Computed values

Ga2Al3P2Sb3 (space group R3m), neutral Ga vacancy (site 1 of 2), 40-atom cell | r2SCAN meta-GGA | mean radial displacement of the defect's first coordination shell (positive outward) -0.211 Å | largest atomic shift in the host crystal 0.297 Å
SnGe₁₁ (space group Pmm2), neutral V(Ge) (site 3 of 7), 24-atom cell | r2SCAN meta-GGA | mean radial displacement of the defect's first coordination shell (positive outward) -0.557 Å | largest atomic shift in the host crystal 2.228 Å
BaPdTe (space group P63/mmc), neutral Pd vacancy, 24-atom cell | r2SCAN meta-GGA | mean radial displacement of the defect's first coordination shell (positive outward) -0.010 Å | largest atomic shift in the host crystal 0.028 Å
Ge₅S₂Se₂Te (space group R3m), neutral V(S) (site 1 of 2), 40-atom cell | HSE06 hybrid DFT | mean radial displacement of the defect's first coordination shell (positive outward) -0.054 Å | largest atomic shift in the host crystal 0.284 Å